Simulation summary

Compound  Symmetry  Functional  Result
Ta₂WTiSe₈  P6̄m2  r2SCAN+D3(BJ)  density 7.786 g/cm³; mean distance to the nearest neighbour 2.569 Å; lattice constant a 3.417 Å; lattice constant c 25.85 Å; mean distance from the Ti site to its 6 nearest neighbours 2.549 Å
Y5CoAu4  P4/mmm  r²SCAN  density 9.567 g/cm³; mean distance to the nearest neighbour 3.062 Å; lattice constant a 3.544 Å; lattice constant c 17.84 Å; mean distance from the Au site to its first shell of neighbours 3.219 Å